Within PBE0-D3(BJ)//ωB97X-D3(BJ), the gas-phase dissociative ionization e⁻ + SiHFBr2 → SiFBr2 + H⁺ + 2 e⁻ (remark: not checked against measurements) is found to have a thermochemical threshold energy at 0 K of 17.31 eV.
a single Mo adatom on Cu(100) with Ta in a quarter of its top layer was studied in DFT (PBEsol) (remark: not checked against measurements; the adatom is metastable, as it's lower once it enters or rearranges the surface; it may sink or react before it hops; the adatom is partly embedded, or the surface buckles under it; the added element's arrangement is assumed), where its hopping diffusion barrier in the easiest direction equals 1.161 eV and its barrier for exchange with a surface atom equals 0.249 eV.
Within LAK on r2SCAN geometries, an H atom (neighbours In at 1.79 Å (which has 4 O), In at 2.13 Å (5 O); nearest O at 2.63 and 2.78 Å) at an O vacancy holding two H (charge 0; as two H on metals; the missing O was bonded to 2 In, 1 Ga and 1 Zn; nearest metals In at 2.0 Å, Ga at 2.3 Å, In at 2.5 Å, Zn at 2.5 Å and Zn at 3.4 Å) in low-density amorphous InGaZnO4 (4.75 g/cm³) (remark: such values missed their lab check, which had only other elements; a learned potential made the glass) is found to have a quadrupole coupling C_Q of ²H of 0.060 MHz and a field-gradient asymmetry η of 0.25.
the gas-phase reaction ReCp(C2Me2)(CO)2 → ReCp(CO)2 + butyne (C2Me2: 2-butyne, butyne: 2-butyne) was studied in PBE0-D3(BJ) (remark: not checked against measurements), where its bond dissociation enthalpy at 298 K equals 217.0 kJ/mol and its reaction entropy at 298 K and 1 bar equals 176 J/(mol K).